Simulation summary

At the HSE06 hybrid DFT level, Rb₃K₃Cd₆As₄P₂ in C2/m, no. 12 shows a mean distance from P to its 3 nearest neighbours of 2.540 Å and a mean distance from As to its 3 nearest neighbours of 2.633 Å.